First-principles data

trigonal Ba3CaRh2O9 (P-3m1) by DFT-r2SCAN => Curie point 256 K, mean-field ordering temperature 564 K, Curie-Weiss temperature θ_CW 564 K, magnon bandwidth 293 meV
NiRh4Zn5 (P4/mmm) by DFT-r2SCAN => lightness (L*) 77, a* coordinate in CIELAB color space 0.00, CIELAB b* 1, CIELAB chroma C* 1
monoclinic RbCu3S2 (C2/m) by DFT-r2SCAN => nearest-neighbour Cu–S distance 2.22 angstrom, nearest-neighbour Rb–S distance 3.33 angstrom
monoclinic Sc6P5S (C2/m) by DFT-r2SCAN => reflectivity for light of wavelength 450 nm 38 %, reflectivity for light of wavelength 550 nm 40 %, reflectivity for light of wavelength 633 nm 38 %, reflectivity for light of wavelength 650 nm 37 %
monoclinic FeSn2O2Cl2 (C2/m) by r²SCAN+U+rVV10 => K_0 34 GPa
tetragonal CsRbCl2F8 (I-4) by DFT-r2SCAN => ab-plane effective electron mass 1.5 m₀
monoclinic Sc2Ti4O9 (Cc) by r²SCAN+U => nearest-neighbour Ti–O distance 1.93 angstrom, nearest-neighbour Sc–O distance 2.02 angstrom
monoclinic CoAl4B2O10 (P2_1/c) by r²SCAN+U => effective mass m_n* for electrons 3° away from the a axis 12 m₀, electron effective mass along b 42 m₀
MgIr2In4 (R-3m) by DFT-r2SCAN => interband imaginary permittivity ε″ at 0.5 eV 57, interband imaginary permittivity ε″ at 0.75 eV 38, interband imaginary permittivity ε″ at 1 eV 37, interband imaginary permittivity ε″ at 1.25 eV 25, interband imaginary permittivity ε″ at 1.5 eV 21, interband imaginary permittivity ε″ at 2 eV 15
MgPtCm2O6 (P21/c) by DFT-r2SCAN => electron effective mass for density of states calculations 4.1 m₀, N_C (300 K) 2.1e+20 per cm³, energy difference from the first conduction band to the next with the same spin 0.00 eV, hole eff. mass 3.6 m₀, hole DOS mass m_dh 6.3 m₀, effective DOS N_v (T = 300 K) 4e+20 per cm³
monoclinic AgZn3Ga4 (C2/m) by DFT-r2SCAN => V_zz(Ag) 4.02 ×10²¹ V/m², η_Q(Ag) 0.00
orthorhombic Ti3Mo2Ga (Cmmm) by DFT-r2SCAN => number of electrons in occupied 3d states per Ti atom 2.8, Ti 3d-band center vs. E_F (occupied states) -1.56 eV, number of electrons in occupied 4d states per Mo atom 5.5, Mo 4d-band center vs. E_F (occupied states) -1.78 eV, number of electrons in occupied 4s states per Ga atom 1.2, Ga 4s-band center vs. E_F (occupied states) -6.81 eV
trigonal Ba6IrO (P-31m) by r²SCAN+rVV10 => heat of formation -0.73 eV/atom
CsCdAsO4 (R-3) by DFT-r2SCAN => ab-plane hole mass 5.6 m₀
monoclinic Au7Zn3 (C2/m) by DFT-r2SCAN => elastic tensor component C46 3.5 GPa
cubic ZrVRu2 (Fm-3m) by DFT-r2SCAN => average Zr Bader charge 1.57 e, average V Bader charge 1.03 e, average Ru Bader charge -1.30 e
CsCO2N6 (P21/c) by DFT-r2SCAN => energy above hull (E_hull) 679 meV atom⁻¹, atomization energy per atom 4.28 eV/atom, ρ 2.75 g/cc
orthorhombic Sc6Ru5Ag (Immm) by DFT-r2SCAN => unscreened plasma energy of the conduction electrons 5.25 eV, lowest of the three principal unscreened plasma energies 5.10 eV, lowest plasmon energy 10.89 eV, solar absorptance at zero transmittance 42 %, T_lum (film thickness 10 nm) 33 %, hyperbolic bandwidth 0.00 eV
triclinic Pd(AsF6)Cl (P1) by r²SCAN+rVV10 => heat of formation -1.81 eV/atom
Mg2InVO6 (R3) by DFT-r2SCAN => average Mg Bader charge 1.76 e, average In Bader charge 1.94 e, average V Bader charge 2.37 e, average O Bader charge -1.31 e
orthorhombic Sr2LaInSe5 (Cmc2_1) by r²SCAN+rVV10 => average Sr Bader charge 1.54 e, average La Bader charge 1.81 e, average In Bader charge 1.09 e, average Se Bader charge -1.20 e
Ta2Nb3W (Cmmm) by DFT-r2SCAN => (ρλ)_max (worst transport axis) 6.41 ×10⁻¹⁶ Ω m²
Ca3SeO6 (R-3) by DFT-r2SCAN => K_0 117 GPa
cubic Ca3Ge3Mo2O12 (Ia-3d) by DFT-HSE06 => computed bandgap energy 2.69 eV